First-principles data

With MACE-MPA-0 (machine-learned potential), we obtain for monoclinic Cu3YAl2O6 (C2/m) a compression modulus of 140 GPa.
With TM, we obtain for tetragonal MgGa2SnAs4 (I-42m) a directionally averaged hole effective mass (harmonic mean) of 0.144 m0.
Calculations on SrAgPO4 (I-4) (on the lattice of CaAgPO4) with HLE17 yield a theoretical bandgap energy of 4.2 eV.
Calculations on Cd3ZnSe4 (R3m) (at 3 GPa) with mBEEF yield a theoretical min. direct gap of 1.391 eV.
With r²SCAN, we obtain for Li2CuBi (F-43m) a D_calc of 7.005 g/cm^3, an average distance from each atom to its closest neighbor of 2.804 Å, a lattice constant a of 6.476 Å and a ⟨d⟩ from the Bi site to its 8 NNs of 2.804 Å.
Calculations on LaAuZnGa2 (I-4m2) with HSE06 yield a lowest zone-center optical phonon frequency (negative if imaginary) of 42.82 cm^-1.
With SCAN+rVV10, we obtain for tetragonal WRu3In2 (P4/mmm) a density of electronic states g(E) within roughly 0.2 eV on either side of the Fermi level of 0.548 states/eV per atom.
Calculations on orthorhombic ordered Hf0.5Zr0.5PtGa2 (Amm2) (at 8 GPa) with PBEsol yield a density of electronic states g(E) within roughly 0.2 eV on either side of the Fermi level of 0.357 states/eV per atom.